| crystal | symmetry | theory | result |
|---|---|---|---|
| Pb2KIO6 | #14 | r2SCAN | r2SCAN gap without the coupling 3.41 eV |
| lanthanum palladium indium oxide La2PdInO6 | #14 | r2SCAN | elastic constant (C46) 1.4 GPa |